Computed values

cubic silicon (Fd$\bar{3}$m) ([111] tensile test under a steady hydrostatic tensile preload of 2 GPa, otherwise free to deform, stress and strain zeroed after preloading) was studied in RPBE, where its true axial stress σ$_{t}$ under 1% tensile strain equals 1.62 GPa, its true axial stress σ$_{t}$ under 2.5% tensile strain equals 3.95 GPa, its true axial stress σ$_{t}$ under 5% tensile strain equals 7.52 GPa, its true axial stress σ$_{t}$ under 7.5% tensile strain equals 10.6 GPa, its true axial stress σ$_{t}$ under 10% tensile strain equals 13.1 GPa and its true axial stress σ$_{t}$ under 12.5% tensile strain equals 14.9 GPa.
Within r2SCAN-D4//ωB97X-D3(BJ), the OsO$_{2}$Cl + Cl channel of gas-phase OsO$_{2}$Cl$_{2}$ dissociation (remark: not checked against measurements) is found to have an energy required to break the bond at T = 0 K of 2.62 eV.
Within RPBE//rev-vdW-DF2, SiI$_{2}$ on Si-terminated C54 TiSi$_{2}$(111) with 17.6 preadsorbed Si atoms per nm² (periodic surface cell of 1.36 square nanometres) (remark: the same calculation in rev-vdW-DF2 missed its lab check on clean surfaces; the surface itself rearranges; the layer rearranges into a lower form than its reference; the layer has a lower arrangement that the search missed; the search may have missed a lower arrangement of the layer) is found to have an adsorption energy (negative values indicate binding) of -2.28 eV.
Within DD-PBE0, the fluorine-on-oxygen substitutional defect in InGaZnO$_{4}$ (amorphous, 270 K/ps cooling) (on the oxygen site formerly bound to gallium at 1.84 Å, zinc at 2.05 and 2.18 Å and indium at 2.14 Å, Fermi energy at the conduction band edge, with respect to ½F$_{2}$ and ½O$_{2}$) (remark: a learned potential made the glass; not checked against measurements; one site in one model) is found to have an E$_{f}$ (q = +1) of 0.03 eV and an E$_{f}$ (q = -1) of 0.83 eV.
Within transition-state theory on rev-vdW-DF2//r2SCAN+rVV10, isopropoxodimethylaluminium adsorbed on clean ruthenium (0001) surface (1.01 nm² periodic slab model) (remark: this method missed its lab check on desorption) is found to have an Arrhenius activation energy of molecular desorption at 250 °C of 2.00 eV, a lg(k$_{des}$/s⁻¹), molecular desorption, T = 150 °C of -3.9, a lg(k$_{des}$/s⁻¹), molecular desorption, T = 250 °C of 0.7, a lg(k$_{des}$/s⁻¹), molecular desorption, T = 350 °C of 3.7 and a lg(k$_{des}$/s⁻¹), molecular desorption, T = 450 °C of 5.9.
Zr(NMe2)4 adsorbed on α-cristobalite SiO2(101) with 4.9 single silanols per nm² (coverage 0.61 per nm², intact) was studied in RPBE-D3//r2SCAN+rVV10 (remark: the same calculation in r2SCAN+rVV10 missed its lab check; at best metastable, as a reacted form is lower in r2SCAN+rVV10), where its E$_{ads}$ (negative for stable adsorption) equals -1.16 eV.
An O atom (bonded to 1 In, 2 Ga and 1 Zn at 1.83 to 2.27 Å) in amorphous In-Ga-Zn oxide (In:Ga:Zn = 2:1:1) (defect-free, quenched sample 3) was studied in r2SCAN with semicore states (remark: such values missed their lab check; a learned potential made the glass; the sign means little, as η is near 1), where its ¹⁷O NMR quadrupolar coupling parameter C_Q equals -3.50 MHz.
the wet-etch step in which aqueous HF cleaves the Ge-Ge bond of the GeH(SiH$_{3}$)$_{2}$-GeH$_{3}$ cluster representing SiGe (3 additional explicit water molecules, 1 M etchant, direct pathway without adduct formation) was studied in PBE0-D3(BJ)/SMD//B3LYP-D4 (remark: this method missed its lab check; the change with temperature is unreliable; ωB97M-V's barriers for Ge and SiGe are far above those from measured etch rates), where its lg(k/s⁻¹) per bond from Eyring theory at 80 °C and c(etchant) = 1 mol/L equals -14.3.
Within r2SCAN+rVV10//rev-vdW-DF2, dissociation of adsorbed HN(CH$_{3}$)$_{2}$ into adsorbed N(CH$_{3}$)$_{2}$ and an adsorbed H atom on Al-terminated γ-TiAl(110) (remark: not checked against measurements; the slab's lower magnetic state isn't used) is found to have a Δ$_{r}$E for separately adsorbed species of -0.34 eV.
An O atom (neighbours Zn at 1.99 Å (which has 4 O), In at 2.17 Å (5 O), In at 2.17 Å (6 O), In at 2.22 Å (4 O); 2.69 Å from the defect) at an O vacancy holding one H (charge 0; as H on metal; the missing O was bonded to 3 In and 1 Zn; nearest metals In at 2.0 Å, In at 2.1 Å, Zn at 2.4 Å, Zn at 3.2 Å and Zn at 3.2 Å) in amorphous In-Ga-Zn-O (In:Ga:Zn = 2:1:3) was studied in HSE06 on r2SCAN geometries (remark: a learned potential made the glass; it may ionize in a larger cell; this form is never the stable one in HSE06), where its s-projected atomic spin population (PAW sphere) equals 0.012 electrons and its p-electron spin moment of the atom within its PAW sphere equals 0.060 electrons.
a 5-layer stack of WSe2 in AbA CaC BcB CaC AcA stacking (stacking written from the bottom layer up, anion sites capitalized) was studied in rev-vdW-DF2 (remark: not checked against measurements), where its perpendicular separation of neighbouring atomic planes across the gap between layers 1 and 2 from the bottom equals 3.185 angstrom, its perpendicular separation of neighbouring atomic planes across the gap between layers 2 and 3 from the bottom equals 3.186 angstrom, its perpendicular separation of neighbouring atomic planes across the gap between layers 3 and 4 from the bottom equals 3.187 angstrom and its perpendicular separation of neighbouring atomic planes across the gap between layers 4 and 5 from the bottom equals 3.177 angstrom.
Gallium incorporated on the germanium sublattice ($\mathrm{Ga_{Ge}}$) in zinc-blende Ge$_{0.5}$Si$_{0.5}$ was studied in r2SCAN, where its QTAIM charge of the Ga atom with the defect in the -1 charge state equals 0.18 e.